compound & system & functional & remark & valence band maximum below the vacuum level [eV] \\
\hline
Pt$_2$Sn$_2$S$_4$Te$_3$Se & 2D sheet & r2SCAN & doubtful & 4.84 \\
GeSe (germanium selenide) & 2D sheet, ε$_{biax}$ = +1.5% in plane & r2SCAN+rVV10 & - & 5.05 \\
Sc2P2SeS3Te2 & sheet & HSE06 & doubtful & 6.55 \\
MnI$_2$ (manganese(II) iodide) & 2D sheet & PBEsol & - & 5.35 \\
Sb$_2$S$_3$ (antimony trisulfide) & 2D sheet & PBEsol & - & 5.38 \\
ordered MoS$_{1.5}$Se$_{0.5}$ & 2D sheet & PBEsol & doubtful & 6.04 \\
Bi$_2$Se$_2$Te & 2D sheet, ε$_{biax}$ = -0.8% in plane & r2SCAN & - & 6.06 \\
ZnCaCl$_4$ & 2D sheet & PBE+D4 & - & 8.11 \\
InSe (indium monoselenide) & 2D sheet, +0.8% in-plane uniaxial strain perpendicular to the shortest lattice vector & HSE06@PBE & - & 6.33 \\
ZrHf$_2$S$_6$ & 2D sheet & rev-vdW-DF2 & - & 6.56 \\
GeBi2S2Te2 & sheet, +3.2% uniaxial strain in its plane, at right angles to a shortest lattice vector & HSE06 & doubtful & 5.90 \\
PbSeO$_3$ (lead selenite) & 2D sheet, ε$_{biax}$ = +3% in plane & r2SCAN+SOC & - & 6.28 \\